[r2SCAN+rVV10] Ag3PdBr6Cl2 (C2/m, no. 12): unscreened Drude ħω_p = 1.42 eV, smallest principal Drude plasma energy ħω_p = 0.93 eV, lowest-energy plasmon = 17.61 eV, opaque-surface solar absorptance α_sol = 69 %, luminous transmittance T_lum for a 10 nm thin film = 69 %, bandwidth of hyperbolic dispersion = 0.06 eV
[r²SCAN] Rh4CuGa3 (Pmmm, no. 47): unscreened Drude ħω_p = 4.33 eV, smallest principal Drude plasma energy ħω_p = 4.15 eV, lowest-energy plasmon = 19.05 eV, opaque-surface solar absorptance α_sol = 44 %, luminous transmittance T_lum for a 10 nm thin film = 25 %, bandwidth of hyperbolic dispersion = 0.00 eV
[r²SCAN] Y2ZnGa (P4/mmm, no. 123): unscreened Drude ħω_p = 3.77 eV, smallest principal Drude plasma energy ħω_p = 3.39 eV, lowest-energy plasmon = 13.35 eV, −ε′/ε″ (633 nm) = 0.05, opaque-surface solar absorptance α_sol = 44 %, luminous transmittance T_lum for a 10 nm thin film = 21 %
[r²SCAN] Co2RhGa3 (P4/mmm, no. 123): unscreened Drude ħω_p = 4.26 eV, smallest principal Drude plasma energy ħω_p = 3.03 eV, lowest-energy plasmon = 19.61 eV, opaque-surface solar absorptance α_sol = 47 %, luminous transmittance T_lum for a 10 nm thin film = 29 %, bandwidth of hyperbolic dispersion = 0.00 eV